Calculated properties

Calculations on CH₃CHCH₂* → CH₂CHCH₂* + H* on Ir(211) precovered with 7.3 CO/nm² (slab area 1.09 × 10⁻¹⁴ cm² per cell) with r2SCAN+rVV10//rev-vdW-DF2 (remark: the same calculation in rev-vdW-DF2 missed its lab check on clean surfaces' barriers; the layer rearranges into a higher form than its reference, and a lower one may exist; the layer has a lower arrangement that the search missed; the barrier may be too high, as the path starts above the reactants' lowest state) yield an E_a from the adsorbed reactant of 0.35 eV.